First-principles data

crystal, space group, case, theory, result, experimental value
defect chalcopyrite Ga2ZnSe4, -, -, DFT-PBEsol, volumetric mass density 5.252 g/cm^3; avg. NN distance rNN 2.427 Å; a 5.505 Å; cell length c 10.87 Å; mean Se-site bond distance (CN = 3) 2.433 Å, "density 5.21 g/cm³ (defect chalcopyrite, structure assignment uncertain), a = 5.496, c = 10.99 Å (defect chalcopyrite, 298 K, structure uncertain)"
alpha-Ti, P63/mmc, "-2.4% biaxial strain in the (0001) plane, other dimensions held", DFT-PBE, c-axis resistivity–mean free path product 9.575 10⁻¹⁶ Ω m²; strain energy 17.50 meV per atom; mean in-plane stress (negative in compression) -6.880 GPa, -
TiWN, P3m1, -, RPBE, formation enthalpy -0.64 eV/atom, -
AgCuSi, P63/mmc, -, PET-MAD-S 1.6 (machine-learned potential), bulk modulus 108 GPa, -